Calculated properties

According to r2SCAN+rVV10, Ti(OiPr)4 adsorbed on bare Al(111) (coverage 0.69 per nm², intact) has a shortest bond from adsorbate Ti to surface Al of 2.98 Å, a shortest bond from adsorbate O to surface Al of 1.85 Å, a largest change in Ti-O bond length on adsorption of 0.276 Å and a largest change in C-O bond length on adsorption of 0.045 Å.